Calculated properties

| crystal | space group | method | remark | result | experiment |
|---|---|---|---|---|---|
| C₁₃H₂₁ClO₄ | P1̄ | DFT-HSE06 | - | computed lowest direct bandgap 5.52 eV; computed band gap with SOC 5.52 eV | - |
| Ag₂HgIBr₃ | Cm | r²SCAN+rVV10 | - | computed lowest direct bandgap 1.11 eV; computed band gap with SOC 1.03 eV | - |
| FeSe₂O₅ | Pbcn | r²SCAN+U | - | computed lowest direct bandgap 2.37 eV | - |
| Cs2Cu2ZrTe4 | C222 | DFT-HSE06 | - | computed lowest direct bandgap 2.31 eV; computed band gap with SOC 1.87 eV; computed min. direct gap (incl. SOC) 2.28 eV | - |
| Hf₂NiRuSb₂ | I4̄2d | DFT-HSE06 | - | computed lowest direct bandgap 1.10 eV; computed band gap with SOC 0.77 eV; computed min. direct gap (incl. SOC) 1.10 eV | - |
| K2Cu2(SO4)3 | P212121 | DFT-HSE06 | - | computed lowest direct bandgap 3.81 eV | - |
| RbK₂BN₂ | I4/mmm | DFT-HSE06 | - | computed lowest direct bandgap 2.55 eV; computed band gap with SOC 2.54 eV | - |
| Li₂CuSiS₄ | Pmn2₁ | DFT-HSE06 | - | computed lowest direct bandgap 1.27 eV | - |
| Lu₂NBr₃ | C2/m | r²SCAN+rVV10 | - | computed lowest direct bandgap 2.56 eV | - |
| CaMgSe₂ | R3̄m | DFT-HSE06 | - | computed lowest direct bandgap 3.61 eV; computed band gap with SOC 3.25 eV; computed min. direct gap (incl. SOC) 3.50 eV | - |
| Y₄C₇ | P2₁/c | DFT-HSE06 | - | computed lowest direct bandgap 1.23 eV; computed band gap with SOC 1.18 eV | - |
| PtGe₂Te₂S₂ | C2/m | DFT-HSE06 | - | computed lowest direct bandgap 0.92 eV; computed band gap with SOC 0.42 eV; computed min. direct gap (incl. SOC) 0.85 eV | - |
| CaCd2NpO6 | R3 | DFT-HSE06 | - | computed lowest direct bandgap 3.97 eV | - |
| Cs₃Li₂GaMo₄O₁₆ | I4̄2d | DFT-HSE06 | - | computed lowest direct bandgap 5.74 eV; computed band gap with SOC 5.73 eV | - |
| Rb₃CeDy₃Se₈ | R3̄m | DFT-HSE06 | 4f levels left out | computed lowest direct bandgap 2.02 eV | - |
| CsTbCdCl₆ | P312 | DFT-HSE06 | 4f levels left out | computed lowest direct bandgap 5.66 eV | - |
| YbSiN₂ | P2₁/c | DFT-HSE06 | - | computed lowest direct bandgap 2.77 eV; computed band gap with SOC 2.20 eV; computed min. direct gap (incl. SOC) 2.20 eV | - |
| Cs₄AgBr₂Cl | P2/m | DFT-HSE06 | - | computed lowest direct bandgap 2.71 eV; computed band gap with SOC 2.60 eV | - |
| C8H8CuN4NaO2Se4 | P21/c | DFT-HSE06 | - | computed lowest direct bandgap 1.30 eV; computed band gap with SOC 1.27 eV | - |
| NaScP2O7 | P21/c | DFT-r2SCAN | - | computed lowest direct bandgap 5.64 eV | - |
| MnFeO(BO3) | Pnma | DFT-HSE06 | - | computed lowest direct bandgap 1.52 eV | - |
| CaZrGe2O7 | C2 | GW (G0W0 from r²SCAN) | - | computed lowest direct bandgap 6.83 eV; Z(VBM) 0.78; CBM quasiparticle weight Z 0.84; computed band gap with SOC 6.83 eV; computed min. direct gap (incl. SOC) 6.83 eV | - |
| RbNa₂CeCl₆ | R3 | DFT-HSE06 | - | computed lowest direct bandgap 4.87 eV | - |
| CsPbPSe₄ | Pnma | r²SCAN+rVV10 | - | computed lowest direct bandgap 1.92 eV; computed band gap with SOC 1.77 eV | band gap = 2.08 eV (orthorhombic) |
| CuMgGe2O6 | C2/c | DFT-HSE06 | - | computed lowest direct bandgap 3.93 eV | - |
| BaSi(PO₄)₂ | C2/m | DFT-HSE06 | - | computed lowest direct bandgap 7.46 eV; computed band gap with SOC 7.40 eV | - |
| Ba₃CeRe₂N₈ | P3̄m1 | DFT-HSE06 | - | computed lowest direct bandgap 2.41 eV; computed band gap with SOC 2.21 eV; computed min. direct gap (incl. SOC) 2.29 eV | - |
| Cs2HgBr2F2 | I4/mmm | DFT-HSE06 | - | computed lowest direct bandgap 4.06 eV; computed band gap with SOC 3.33 eV; computed min. direct gap (incl. SOC) 3.88 eV | - |
| ZnCoTeO₆ | P3̄1c | DFT-HSE06 | - | computed lowest direct bandgap 2.61 eV; computed band gap with SOC 2.60 eV | - |
| AcScRuO₆ | P312 | DFT-HSE06 | - | computed lowest direct bandgap 0.86 eV | - |
| Co₃(PO₄)₄ | P2₁/c | r²SCAN+U | - | computed lowest direct bandgap 0.30 eV | - |
| C₁₆H₁₅NOS | P1 | DFT-HSE06 | - | computed lowest direct bandgap 3.04 eV; computed band gap with SOC 2.86 eV | - |